DFT results

amorphous InGaZnO4 (a-InGaZnO4), O atom (bonded to 2 Ga and 1 Zn; 2.91 Å from the defect) at an O vacancy (charge +2; the missing O was bonded to 1 In, 1 Ga and 2 Zn; nearest metals Zn at 1.9 Å, Ga at 2.4 Å, Zn at 2.5 Å, In at 2.6 Å and Ga at 3.4 Å) | DFT (r2SCAN) (remark: such values missed their lab check; a learned potential made the glass; includes a lasting rearrangement of the glass) | ¹⁷O quadrupole coupling constant (C_Q): 5.72 MHz | asymmetry ηQ of the quadrupole coupling tensor: 0.53
SiO2(101) surface (α-cristobalite) bearing 4.9 OH/nm² as single silanols, reaction O-H* + SiMe3Cl + MeNH2 → O-SiMe3* + MeNH2·HCl (first ligand exchange), lateral cell area of 1.63 nm² | HSE06-D3(BJ)//r²SCAN+rVV10 (remark: not checked against measurements) | adsorption energy of both molecules together, before reaction, negative if bound: -1.47 eV | net reaction energy including product desorption, from separated reactants to separated products: -0.86 eV | overall reaction energy at the best site found, separated reactants to separated products: -0.95 eV | reaction energy to the adsorbed product state, referenced to the separated reactants, before desorption: -2.33 eV | ΔE_des of the gaseous product: 1.46 eV